When GaAl5P3As3 (P3m1) is calculated with ωB97X, the theoretical bandgap is 6.54 eV.